Calculated properties

Crystal & Space group & System & Functional & Remark & Result \\
\hline
aluminum substituting for indium near the interface of amorphous HfO₂ on amorphous In₃GaZn₂O₈ & - & 3.3 Å deep in a-In₃GaZn₂O₈, measured from interface 1 & HSE06 hybrid DFT & one site in one model; a metastable level; the glass itself may hold the carrier; includes a wider rearrangement of the stack; this method missed its lab check & +2/+1 trap level above the valence band edge of amorphous In₃GaZn₂O₈ 1.32 eV \\
Si(100)-(2×1) with coadsorbed OH and H (one pair per dimer, all OH along one edge of the dimer row) & - & band of the rock of CH3 bonded to C (mixed with the skeletal bend at N bonded to two C and Hf; skeletal bend at Hf bonded to three N and O; the 3rd highest in wavenumber of 3 such; one mode per cell) at the reacting site after the step O-H* + Hf(NEtMe)4 → O-Hf(NEtMe)3* + HNEtMe, simulation cell of 1.2 nm² & r2SCAN+rVV10 & the product may have lower forms & fraction of the band's vibrational character from the assigned motion 25 % \\
a-Al₂O₃ with an OH site density of 7.2 sites/nm² & - & reaction Mo(C6H6)2 → Mo(C6H6)* + C6H6, supercell area of 1.11 nm² & r2SCAN+rVV10 & one patch of a glass that a learned potential made; the slab has a lower form & q_Bader of the reacting O atom at the transition state -1.50 e; q_Bader of the reacting Mo atom at the transition state 0.95 e \\
thermal ALD of RhAl on Al/Rh-terminated RhAl(110) from Rh(Me-amd)(CO)2, then AlH(CH3)2 & - & doses: 10 Pa for 2 s then 100 Pa for 10 s, with 5 s purges, Me-amd: N,N'-dimethylacetamidinate & a mean-field microkinetic model on rev-vdW-DF2 (worse than guessing on published processes) & this model missed its lab check; growth from the precursor alone may be false; the precursor already loosens a ligand as it lands; the model has no sink for the precursor's carbon, so any that stays limits growth; by-products leave only because the model's crowding weakens their binding; unlimited, CVD-like growth from an endless supply of gas, off the film's composition, with solid C favoured & net growth per cycle (GPC) of Al at 400 °C 2400 atoms/nm²; net growth per cycle (GPC) of Rh at 400 °C 47000 atoms/nm² \\
cyclo-C(CH₂CH₃)CH₂CH₂CH₂CH₂ adsorption structure on Ru(101̄1) & - & - & rev-vdW-DF2 & - & Bader net charge Q_ads -0.10 e; adsorption-induced work function shift Δφ for a surface area of 0.93 nm² per adsorbate -1.24 eV; highest harmonic vibrational frequency of the adsorbate 3014 1/cm \\
methylated amorphous SiO2 (a model of SiOCH), with 2.8 Si-CH3 and 1.4 OH per nm² & - & SiH2I2 adsorbed, 1.45 nm² cell & transition-state theory on HSE06-D3(BJ)//r2SCAN+rVV10 & not checked against measurements; one patch of a glass that a learned potential made; the slab may have a lower form & Arrhenius parameter Ea of molecular desorption at 250 °C 0.73 eV; lg(k_des/s⁻¹), molecular desorption, T = 150 °C 8.2; lg(k_des/s⁻¹), molecular desorption, T = 250 °C 9.9; lg(k_des/s⁻¹), molecular desorption, T = 350 °C 11.0; lg(k_des/s⁻¹), molecular desorption, T = 450 °C 11.8 \\
gaseous Rh(MeCp)(C2H4)2 & - & name: bis(ethylene)(methylcyclopentadienyl)rhodium & ωB97X-D3(BJ) & - & zero-point vibrational energy (ZPVE) 6.075 eV \\
Al(CH₃)₃* → Al(CH₃)₂* + CH₃* on Al/Ir-terminated IrAl(110) & - & - & optB88-vdW//rev-vdW-DF2 & the same calculation in rev-vdW-DF2 missed its lab check; the path may not begin at the reactant's pose; no saddle was found on the path & peak energy of the proposed reaction pathway with respect to the gaseous reactant -1.77 eV \\
Pca2₁ Hf₀.₅Zr₀.₅O₂ & - & ε = +3% (biaxial), (001) film, Hf₁₆Zr₁₆O₆₄ SQS supercell, uniform P reversal, spacer and polar layers trading places & DFT-LDA & not checked against measurements & activation barrier for ferroelectric switching 14.4 meV per formula unit; Ps = ΔP/2 along the c axis 46.6 μC cm⁻² \\
cleavage of the Ga–N bond by HF in water for the Ga(OH)₂(H₂O)-NHGa(OH)₂(H₂O) cluster model of GaN & - & pathway with the entering group first bound to the metal, at 1 M etchant with 3 more explicit waters & r2SCAN-D4/SMD//B3LYP-D4 & this method missed its lab check; the metal has fewer neighbors than in many solids, so may react far more easily than its film; the metal may hold too few waters; ωB97M-V's barriers on metals are below measured ones; forms with a further bridge, which can be much lower, were left out & overall free-energy barrier ΔG‡ (25 °C, largest climb from the reactants or any earlier minimum) 51.4 kJ mol⁻¹; base-10 logarithm of the per-bond Eyring rate in s⁻¹ at 25 °C and an etchant concentration of 1 mol L⁻¹ 3.8 \\
a free-standing (101) film of 8 cation layers cut from polar orthorhombic (Pca21) HfO2 & - & polar axis c, with 4 H2O taken up on each face per 36 Å² cell & r2SCAN+rVV10 & not checked against measurements; it may have no barrier to the lower form; only metastable & cation sublattice layer spacing L7–L8 (L1 at the positive face of the polarization P) 1.855 Å \\
yttrium-doped tetragonal Hf₀.₅Zr₀.₅O₂ (space group P42/nmc) with Y on 6.25% of its cation sites and compensating vacancies on 1.56% of its O sites & - & coherent with the (111) plane of the polar phase at 0% biaxial strain, in its own most stable orientation, one SQS supercell (Hf₁₅Zr₁₅Y₂O₆₃) & r2SCAN+rVV10 & - & V/N_cation 33.47 Å³; average biaxial film stress σf (compressive negative) 0.2 GPa \\
TiN & Fm-3m & Cu migration by the vacancy mechanism, on N's site, paired with a vacancy of N & PBEsol on r2SCAN geometries & not checked against measurements; activation energies built on it missed their lab check & barrier to long-range 3D migration 2.82 eV; E_saddle,max (solute hops) − E_min (solute–vacancy pair) 1.92 eV \\
gas-phase reaction HfCp2Cl2 + Si(OH)(CH3)(OSiH3)2 → Hf(OSi(CH3)(OSiH3)2)Cp2Cl + HCl & - & second reactant: a molecular model of a silanol beside a methyl; surface modeled: a low-k organosilicate & ωB97X-D3(BJ) & - & reaction entropy ΔSr (298 K, 1 bar) -64.7 J/(mol K); ZPE contribution to the enthalpy of reaction -8.8 kJ mol⁻¹ \\
elementary step NH* → H* + N* on NH/Ir(111) (5.8 NH nm⁻² preadsorbed) & - & A = 1.03 nm² & harmonic transition-state theory on r2SCAN+rVV10//rev-vdW-DF2 & the same calculation in rev-vdW-DF2 missed its lab check on clean surfaces' barriers; the layer rearranges into a higher form than its reference, and a lower one may exist & log10 of the forward rate coefficient in s⁻¹ at 200 °C 4.2; log10 of the forward rate coefficient in s⁻¹ at 300 °C 5.8; log10 of the forward rate coefficient in s⁻¹ at 400 °C 7.0; log10(k_rev/s⁻¹) at 300 °C, per site at unit coverages 4.5 \\
Pca2₁ ZrO₂ with La on 6.25% and Ta on 6.25% of the cation sites & - & (001)-oriented film, ε = 0% (biaxial), one Zr₂₈La₂Ta₂O₆₄ special quasirandom structure, monodomain, x1 along the long cell axis, x3 along P referenced to fluorite & DFT-LDA & not checked against measurements & elastic constant C11 376 GPa; elastic constant C22 385 GPa; elastic constant C33 357 GPa; elastic constant C23 137 GPa; elastic constant C13 127 GPa; elastic constant C12 160 GPa \\